{"compound": "3C-SiC", "space_group": "F-43m", "system": "B on Si's site next to P on Si's site", "method": "r²SCAN", "remark": "at or just beyond a band edge in HSE06", "trap level Et − Ev (0/1+) [eV]": -0.26}
{"compound": "hexagonal barium nonahydridorhenate (BaReH9)", "space_group": "No. 194", "system": "(11-24) facet, top layer half a layer of H, then H, half a layer of H, half a layer of H and BaReH, from the bulk band edges", "method": "HSE", "IP [eV]": 7.4}